Computed values

## beta-gallium(II) sulfide (P6<sub>3</sub>/mmc, #194), (0001) plane strained biaxially by +3%
vdW-DF-C09 results
lowest optical phonon at the zone centre (negative if imaginary): 28.39 cm⁻¹